With hybrid DFT (HSE06), we obtain for a substitutional Zr impurity at the Hf site complexed with a H interstitial in monoclinic HfO2 (space group P21/c, no. 14) (total magnetic moment 1 μB for q = 0 and 0 μB for q = -1, metastable configuration at q = -1) (remark: one charge is never the lowest (negative U); a lower electronic state was found; the host also self-traps holes; such values missed their lab check) a full width at half maximum of the emission band at 0 K for hole capture at charge -1 of 0.48 eV.
Calculations on a substitutional Cr impurity at the Si site in 4H-SiC (Si(k) site, total magnetization 2 μ_B (q = 0) and 3 μ_B (q = -1)) with HISS (remark: such values missed their lab check) yield a 0 K emission peak width (FWHM) for capture of a CBM electron by the 0 charge state of 0.46 eV and a full width at half maximum of the emission band at 0 K for hole capture at charge -1 of 0.43 eV.
With DD-r²SCAN, we obtain for a substitutional N impurity at the O site complexed with an O vacancy defect in InGaZnO4 (space group P2/m, no. 10) (ordered cations, at the O sites with nearest neighbours 2 Ga + 2 Zn (d_avg = 1.99 Å) and 2 Ga + 2 Zn (d_avg = 2.03 Å), spin moment 1 μB in the 0 charge state and 0 μB in the -1 charge state) (remark: one charge is never the lowest (negative U); such values missed their lab check) a full width at half maximum of the emission band at 0 K for hole capture at charge -1 of 0.45 eV.
With DD-r²SCAN, we obtain for a substitutional Sc impurity at the Ga site complexed with a H interstitial in hexagonal GaN (N↑ − N↓ equivalent to 1 μB at q = 0 and 0 μB at q = -1) (remark: one charge is never the lowest (negative U); the pair isn't bound at some charges; such values missed their lab check) a 0 K emission peak width (FWHM) for capture of a CBM electron by the 0 charge state of 0.58 eV and a full width at half maximum of the emission band at 0 K for hole capture at charge -1 of 0.42 eV.
Calculations on substitutional Mn in diamond-cubic Ge (N↑ − N↓ equivalent to 3 μB at q = 0 and 4 μB at q = -1) with DFT (r2SCAN) (remark: may be a broken-symmetry spin state; depends on the cell's size; such values missed their lab check) yield a full width at half maximum of the emission band at 0 K for hole capture at charge -1 of 0.04 eV.
With DD-r²SCAN, we obtain for a substitutional Mg impurity at the Si site complexed with a N vacancy defect in beta-Si3N4 (3-fold Si-coordinated N site, mean distance 1.73 Å, total magnetic moment 0 μB for q = -1 and 1 μB for q = -2) (remark: such values missed their lab check) a 0 K emission peak width (FWHM) for capture of a CBM electron by the -1 charge state of 0.57 eV and a full width at half maximum of the emission band at 0 K for hole capture at charge -2 of 0.55 eV.
With DD-r²SCAN, we obtain for a vacancy of O in monoclinic ZrO2 (space group P21/c) (on the O site with 3 Zr neighbours at a mean 2.09 Å, net spin 0 μB at charge +2 and 1 μB at charge +1) (remark: such values missed their lab check) a 0 K emission peak width (FWHM) for capture of a CBM electron by the +2 charge state of 0.52 eV.
With DFT (r2SCAN), we obtain for C on O's site in beta-Ga2O3 (space group C2/m) (on the O site with 3 Ga neighbours at a mean 1.87 Å, net spin 0 μB at charge +2 and 1 μB at charge +1, in a metastable form at charge +2) (remark: one charge is never the lowest (negative U); a lower electronic state was found; such values missed their lab check) a 0 K emission peak width (FWHM) for capture of a CBM electron by the +2 charge state of 0.58 eV.
Calculations on substitutional Mo in cubic diamond (C) (N↑ − N↓ equivalent to 2 μB at q = 0 and 1 μB at q = -1) with hybrid DFT (HSE06) (remark: such values missed their lab check) yield a 0 K emission peak width (FWHM) for capture of a CBM electron by the 0 charge state of 0.11 eV and a full width at half maximum of the emission band at 0 K for hole capture at charge -1 of 0.11 eV.
With hybrid DFT (HSE06), we obtain for a Ru interstitial in alpha-Al2O3 (space group R-3c, no. 167) (N↑ − N↓ equivalent to 2 μB at q = +4 and 1 μB at q = +3) (remark: the same atoms are lower as another defect; it has rearranged away from the named sites; an unsure charge correction; such values missed their lab check) a 0 K emission peak width (FWHM) for capture of a CBM electron by the +4 charge state of 0.71 eV.
Calculations on a vacancy of Ge in zinc-blende SiGe (space group F-43m) (an ordered alloy, net spin 1 μB at charge -1 and 2 μB at charge -2) with DD-r²SCAN (remark: the same atoms are lower as another defect; the spin is unsure; such values missed their lab check) yield a 0 K emission peak width (FWHM) for capture of a CBM electron by the -1 charge state of 0.10 eV and a full width at half maximum of the emission band at 0 K for hole capture at charge -2 of 0.09 eV.
Calculations on a vacancy complexed with a Cl interstitial in diamond cubic Si (space group Fd-3m, no. 227) (N↑ − N↓ equivalent to 1 μB at q = +2 and 0 μB at q = +1) with DD-r²SCAN (remark: may be a broken-symmetry spin state; such values missed their lab check) yield a 0 K emission peak width (FWHM) for capture of a CBM electron by the +2 charge state of 0.08 eV.
With HISS, we obtain for a substitutional P impurity at the O site in alpha-quartz SiO2 (space group P3221, no. 154) (total magnetic moment 1 μB for q = +4 and 0 μB for q = +3, metastable configuration at q = +3) (remark: it has rearranged away from the named sites; one charge is never the lowest (negative U); a lower electronic state was found; an unsure charge correction; such values missed their lab check) a 0 K emission peak width (FWHM) for capture of a CBM electron by the +4 charge state of 0.62 eV and a full width at half maximum of the emission band at 0 K for hole capture at charge +3 of 0.62 eV.
Calculations on a P vacancy defect in cubic InP (space group F-43m, no. 216) (N↑ − N↓ equivalent to 1 μB at q = 0 and 0 μB at q = -1) with DFT (r2SCAN) (remark: one charge is never the lowest (negative U); such values missed their lab check) yield a full width at half maximum of the emission band at 0 K for hole capture at charge -1 of 0.13 eV.
Calculations on Y on Al's site next to a vacancy of Al in wurtzite AlN (space group P63mc) (net spin 2 μB at charge +1 and 3 μB at charge 0, in a metastable form at charge +1) with HISS (remark: the same atoms are lower as another defect; may be a broken-symmetry spin state; the spin is unsure; such values missed their lab check) yield a 0 K emission peak width (FWHM) for capture of a CBM electron by the +1 charge state of 0.37 eV.
Calculations on a substitutional S impurity at the O site in periclase (MgO) (N↑ − N↓ equivalent to 1 μB at q = +1 and 0 μB at q = 0) with hybrid DFT (HSE06) (remark: such values missed their lab check) yield a 0 K emission peak width (FWHM) for capture of a CBM electron by the +1 charge state of 0.64 eV.